Computed values

According to r2SCAN meta-GGA, a Ga atom (bonded to 4 O; 3.69 Å from the defect) at an O vacancy (charge +2; the missing O was bonded to 1 In, 1 Ga and 1 Zn; nearest metals Zn at 2.0 Å, Ga at 2.3 Å, In at 2.5 Å, Ga at 3.1 Å and Ga at 3.3 Å) in amorphous InGaZnO4 (remark: such values missed their lab check; a learned potential made the glass) has a gallium-71 quadrupolar coupling C_Q of -9.8 MHz and an EFG asymmetry parameter η of 0.35.